Relaxed structures from a DFT study of the reaction Al(C2H5)3* → Al(C2H5)2* + C2H5* on Al-terminated RuAl(100) precovered with 7.4 CO per nm²

They can include metastable forms and reference structures, such as a clean host or a free molecule. Learned potentials proposed many of the starting structures, and made any amorphous part.

A slab (Al48C8O8Ru36), relaxed in rev-vdW-DF2 with the first 48 atoms held:
100
Lattice="10.7907 0 0 -4.1503 9.9606 0 0 0 27.5" pbc="T T F"
Al 0 0 6
Al 4.15 0.83 6
Al 8.3 1.66 6
Al 1.66 2.49 6
Al 5.81 3.32 6
Al -0.83 4.15 6
Al 3.32 4.98 6
Al 7.471 5.81 6
Al 0.83 6.64 6
Al 4.98 7.471 6
Al -1.66 8.3 6
Al 2.49 9.131 6
Ru 2.075 0.415 7.496
Ru 6.225 1.245 7.496
Ru -0.415 2.075 7.496
Ru 3.735 2.905 7.496
Ru 7.886 3.735 7.496
Ru 1.245 4.565 7.496
Ru 5.395 5.395 7.496
Ru -1.245 6.225 7.496
Ru 2.905 7.056 7.496
Ru 7.055 7.886 7.496
Ru 0.415 8.716 7.496
Ru 4.565 9.546 7.496
Al 0 0 8.993
Al 4.15 0.83 8.993
Al 8.3 1.66 8.993
Al 1.66 2.49 8.993
Al 5.81 3.32 8.993
Al -0.83 4.15 8.993
Al 3.32 4.98 8.993
Al 7.471 5.81 8.993
Al 0.83 6.64 8.993
Al 4.98 7.471 8.993
Al -1.66 8.3 8.993
Al 2.49 9.131 8.993
Ru 2.075 0.415 10.489
Ru 6.225 1.245 10.489
Ru -0.415 2.075 10.489
Ru 3.735 2.905 10.489
Ru 7.886 3.735 10.489
Ru 1.245 4.565 10.489
Ru 5.395 5.395 10.489
Ru -1.245 6.225 10.489
Ru 2.905 7.056 10.489
Ru 7.055 7.886 10.489
Ru 0.415 8.716 10.489
Ru 4.565 9.546 10.489
Al 0.849 6.624 11.928
Al -1.69 8.306 11.931
Al 10.757 0.03 11.968
Al 4.162 0.845 11.952
Al 8.313 1.649 11.976
Al 1.609 2.494 11.957
Al 5.833 3.315 11.993
Al -0.863 4.141 12.001
Al 3.352 4.992 11.958
Al 7.46 5.786 12.025
Al 4.998 7.463 12.001
Al 2.51 9.114 11.966
Ru 2.046 0.446 13.441
Ru 3.717 2.92 13.447
Ru 0.39 8.7 13.403
Ru 6.265 1.218 13.468
Ru 1.262 4.564 13.471
Ru -1.234 6.268 13.482
Ru 2.95 7.025 13.497
Ru 7.05 7.947 13.508
Ru -0.542 2.115 13.668
Ru 5.504 5.264 13.724
Ru 4.558 9.545 13.7
Ru 7.832 3.638 13.765
Al 0.867 6.666 14.723
Al 4.039 0.769 14.781
Al 1.671 2.507 14.809
Al -1.613 8.398 14.817
Al 0.133 0.067 14.894
Al -0.678 4.41 14.915
Al 3.269 4.946 14.862
Al 5 7.331 14.873
Al 2.283 9.012 14.887
Al 7.697 6.214 14.988
Al 5.459 2.982 15.12
C 6.766 4.441 15.271
Al 7.811 1.276 15.488
C 9.214 2.598 15.453
C 4.669 9.38 15.626
C 5.685 1.161 15.766
O 7.167 5.117 16.346
O 6.492 0.163 16.437
O -1.084 3.438 16.383
O 4.71 8.367 16.44
C 1.865 2.522 16.835
C -1.497 8.389 16.837
C 0.036 0.234 16.913
C 3.411 5.165 16.868
O 2.031 2.533 17.971
O 3.546 5.325 17.996
O -1.421 8.403 17.984
O -0.004 0.32 18.055
